PBEsol gives RbO3Cl (space group P21/m) (on the lattice of KO3Cl) a mean distance to the nearest neighbour of 1.754 Å and a mean distance from the Rb site to its 9 nearest neighbours of 2.922 Å.
PBE predicts that ordered Sr0.5Ca0.5SnO3 (space group P4/mmm) (on the lattice of SrCaRu2O6) has a mean distance to the nearest neighbour of 2.135 Å and a mean distance from the Sn site to its 6 nearest neighbours of 1.974 Å.
PBEsol gives a two-dimensional structure of Hf1 S4 Sn1 a mean distance to the nearest neighbour of 2.538 Å, a height between the outermost atoms of 2.921 Å, a lattice constant a of 3.613 Å, a lattice constant b of 6.342 Å and a mean distance from the Hf site to its 6 nearest neighbours of 2.546 Å.
PBEsol gives CdPtAgGa (space group F-43m) (on the lattice of InPtAgGa) a mean distance to the nearest neighbour of 2.821 Å and a mean distance from the Cd site to its 8 nearest neighbours of 2.821 Å.
PBE gives B27 TiSi (+3% uniaxial strain along [010], other dimensions held) a mean distance to the nearest neighbour of 2.514 Å, a shortest distance from Ti to its first shell of neighbours of 2.582 Å and a longest distance from Ti to its first shell of neighbours of 2.766 Å.
PBEsol predicts that a sheet of HfSn3Se8 (+1% biaxial strain in its plane) has a mean distance to the nearest neighbour of 2.697 Å, a height between the outermost atoms of 3.189 Å, a shortest distance from Sn to its first shell of neighbours of 2.704 Å and a longest distance from Sn to its first shell of neighbours of 2.767 Å.
PBEsol gives Mg2 O5 Sn3 (space group R3m) (on the lattice of Mg2Zn3O5) a mean distance to the nearest neighbour of 1.977 Å and a mean distance from the Sn site to its 4 nearest neighbours of 2.142 Å.
PBEsol gives a two-dimensional structure of S2 W1 a mean distance to the nearest neighbour of 2.408 Å, a height between the outermost atoms of 3.481 Å, a lattice constant a of 3.151 Å, a lattice constant b of 5.659 Å and a mean distance from the S site to its 3 nearest neighbours of 2.432 Å.